Calculated properties

Nb₂CoAl₄ (Cm), spins antiparallel between neighbouring (110) planes by HSEsol -> electronic density of states near the Fermi level (within about 0.4 eV) 0.216 states/eV per atom, maximum spin magnetic moment on a single atom 1.850 μ_B